DFT results

We ran HSE06 on r²SCAN geometries on an O atom (bonded to 1 Ga and 3 Zn; 3.75 Å from the defect) at an O vacancy holding one H (charge -1; as H on metal; the missing O was bonded to 1 In and 3 Zn; nearest metals In at 1.4 Å, Zn at 2.2 Å, Zn at 2.4 Å, Zn at 3.0 Å and In at 3.2 Å) in InGaZnO$_4$ in the amorphous state (remark: such values missed their lab check; a learned potential made the glass; metals trap two of the electrons, and in HSE06 such forms are almost never as stable as charge +1; includes a lasting rearrangement of the glass; the sign means little, as η is near 1) and found that its ¹⁷O QCC (C_Q) is 3.60 MHz.